Simulation summary

Ca7NbSi2N9 (space group P21/m, No. 11), (010)-oriented surface, Ca-terminated, with 2 Ca beneath | r²SCAN | energy of the lowest unoccupied surface state below the CBM 0.75 eV | tensile surface stress τ averaged over in-plane directions 0.8 N/m
FeSiO3 (space group C2/c), (010) surface, ending in FeO2 over Fe | r2SCAN+U | energy of the lowest unoccupied surface state below the CBM 0.59 eV | tensile surface stress τ averaged over in-plane directions 1.7 N/m
Na2Cu2Si4O11 (space group P-1, No. 2), (001)-oriented surface, O-terminated, with Cu beneath | r²SCAN | energy of the lowest unoccupied surface state below the CBM 0.95 eV | tensile surface stress τ averaged over in-plane directions 1.5 N/m
Ca2SiF8 (space group C2/m, No. 12), (010)-oriented surface, terminated by 2 F, with Ca2SiF4 beneath | r²SCAN | energy of the lowest unoccupied surface state below the CBM 0.41 eV | tensile surface stress τ averaged over in-plane directions 0.5 N/m
CaBe2As2 (space group P-3m1, No. 164), (0001)-oriented surface, Be-terminated, with As beneath | r²SCAN | energy of the lowest unoccupied surface state below the CBM 0.12 eV | tensile surface stress τ averaged over in-plane directions 1.2 N/m
Mg2(BO3)F (space group Pnma, No. 62), (111)-oriented surface, Mg-terminated, with OF beneath | r²SCAN | energy of the lowest unoccupied surface state below the CBM 1.01 eV | tensile surface stress τ averaged over in-plane directions -0.2 N/m
La5Si3N9 (space group Cmce), (110) surface, ending in half a plane of La4N4 over La | r²SCAN | energy of the lowest unoccupied surface state below the CBM 0.83 eV | tensile surface stress τ averaged over in-plane directions -0.6 N/m
KNaThF6 (space group P-3, No. 147), (10-10)-oriented surface, F-terminated, with half a layer of Na and F beneath | r²SCAN | energy of the lowest unoccupied surface state below the CBM 0.21 eV | tensile surface stress τ averaged over in-plane directions 0.0 N/m
Ca2VN3 (space group C2/c, No. 15), (10-1)-oriented surface, CaV-terminated, with CaN2 beneath | r²SCAN | energy of the lowest unoccupied surface state below the CBM 0.96 eV | tensile surface stress τ averaged over in-plane directions 0.6 N/m